Simulation summary

formula	system	functional	remark	⁶⁷Zn quadrupolar coupling constant C_Q [MHz]
a-InGaZnO₄ at a low density of 5.24 g/cm³	Zn atom (bonded to 4 O; 2.72 Å from the defect) at an O vacancy holding one H (charge -1; as H on metal; the missing O was bonded to 1 In, 1 Ga and 1 Zn; nearest metals Ga at 1.8 Å, Zn at 2.1 Å, In at 2.3 Å, Zn at 2.9 Å and Zn at 3.2 Å)	LAK on r²SCAN geometries	such values missed their lab check; a learned potential made the glass; it may ionize in a larger cell; metals trap two of the electrons, and in HSE06 such forms are almost never as stable as charge +1; the sign means little, as η is near 1	-13.8